Simulation summary

Q: What does optB88-vdW give for Zn substituting for Nb in CrB-type NbB (space group Cmcm) (1 in 14) (remark: doubtful: it includes the strain energy of another functional's geometry)?
A: The substitution energy is 3.03 eV.

Q: What does DFT (PBEsol) give for P substituting for C (next to 6 Zr) in HfZr3C4 (space group R-3m) (1 in 16)?
A: The density of states within about 0.4 eV of the Fermi level is 0.170 states/eV per atom.

Task: estimate the PET-OMat-S (machine-learned potential) result for Zn5Ag4 (100) (space group No. 139) (film 8.2 angstroms in thickness).
Answer: surface energy 0.83 J/m²

Q: What does r2SCAN meta-GGA give for Hg2CdSTe2 (100) (space group No. 44) (film 6.7 angstroms in thickness)?
A: The mean distance to the nearest neighbour is 2.664 Å, the distance between the film's outermost nuclei is 5.117 Å and the shortest distance between two atoms is 2.496 Å.